First-principles data

orthorhombic MoSeTe (#62); DFT-LDA; density of states within about 0.4 eV of the Fermi level 0.328 states/eV per atom
nickeline (NiAs), (101̄0) facet, 15.6 Å film; r2SCAN+rVV10; work function 5.07 eV
phenacite-type Ge₃N₄, Sb-on-Ge substitution, 1 in 12; r2SCAN meta-GGA; calculated widest gap near the Fermi level 1.602 eV; calculated gap between filled and empty levels 0.000 eV
rhombohedral MgZr (#166); PET-OMat-S (machine-learned potential); formation energy 0.07 eV/atom
trigonal Pt₂SSe₂Te (#156), neutral S antisite on the Se site (site 2 of 2), 24-atom cell, from the pure elements; optB88-vdW (remark: doubtful: it includes the strain energy of another functional's geometry); formation energy -0.34 eV
rhombohedral TiGaCl₆ (#146); rVV10; net magnetic moment 0.12 μB/atom
rhombohedral GaBNP (#160), (112̄0) facet, 4.8 Å film; HSE06@PBE; electron affinity 4.45 eV
trigonal BeZnO₂ (#156), Al-on-Zn substitution, 1 in 9; DFT (PBE); substitution energy -2.09 eV
hexagonal Ca₃Hg₃As₂P (#189); PET-OMAD-S (machine-learned potential); highest zone-centre vibration of the computed cell 252.4 cm⁻¹
rutile ZnF₂ (#136), (110) facet, 10.0 Å film; DFT (PBE); electron affinity 4.93 eV
monoclinic InGaSeTe (#5), (100) facet, 8.4 Å film; DFT (PBE); surface energy 0.05 J/m2
trigonal GeSiCSn (#156), (112̄0) facet, 5.6 Å film; DFT (PBE); density of states within about 0.2 eV of the Fermi level 0.385 states/eV per atom